1. the gas-phase dissociation TaClBr → TaCl + Br: B2GP-PLYP-D3(BJ)//ωB97X-D3(BJ) (remark: not checked against measurements; includes a large, rough spin-orbit shift; a ground state's spin is unsure; spin-contaminated) BDE(0 K) 4.52 eV
2. gas-phase dissociation Zn(OSiMe3) → Zn + OSiMe3: r2SCAN-D4//ωB97X-D3(BJ) (remark: not checked against measurements) BDE(0 K) 2.06 eV
3. the gas-phase dissociation BMe2(OiPr) → BMe(OiPr) + CH3: ωB97M-V//ωB97X-D3(BJ) (remark: not checked against measurements) BDE(0 K) 4.43 eV
4. the gas-phase dissociation Ti(NCO)(OMe)3 → Ti(OMe)3 + NCO: ωB97M-V//ωB97X-D3(BJ) (remark: not checked against measurements) BDE(0 K) 4.21 eV
5. the gas-phase dissociation Hf(NH2) → Hf + NH2: ωB97M-V//ωB97X-D3(BJ) (remark: not checked against measurements; an atom's spin-orbit lowering may be too small) BDE(0 K) 4.40 eV
6. gas-phase diatomic NiBr dissociating to Ni + Br: r2SCAN-D4//ωB97X-D3(BJ) (remark: not checked against measurements; includes a large, rough spin-orbit shift; an electronic state is unsure) BDE(0 K) 3.33 eV
7. gas-phase dissociation BMe2(NHtBu) → BMe(NHtBu) + CH3: PBE0-D3(BJ)//ωB97X-D3(BJ) (remark: not checked against measurements) BDE(0 K) 4.15 eV
8. gas-phase dissociation BMe2(OEt) → BMe2 + OEt: CCSD(T)//ωB97X-D3(BJ) (remark: not checked against measurements; a structure keeps a stray imaginary mode) BDE(0 K) 5.90 eV
9. the gas-phase dissociation Cu(N2) → Cu + N2: CCSD(T)//ωB97X-D3(BJ) (remark: not checked against measurements) BDE(0 K) 0.01 eV
10. gas-phase dissociation Ti(SiMe3)Cl3 → Ti(SiMe3)Cl2 + Cl: PBE0-D3(BJ)//ωB97X-D3(BJ) (remark: not checked against measurements) BDE(0 K) 4.44 eV
11. vapor-phase elimination of atomic O from TaO2(OH) to give TaO(OH): ωB97M-V//ωB97X-D3(BJ) (remark: not checked against measurements; spin-contaminated) BDE(0 K) 6.54 eV
12. reaction RuH(CO)4(g) → RuH(CO)3(g) + CO(g): r2SCAN-D4//ωB97X-D3(BJ) (remark: not checked against measurements) BDE(0 K) 1.66 eV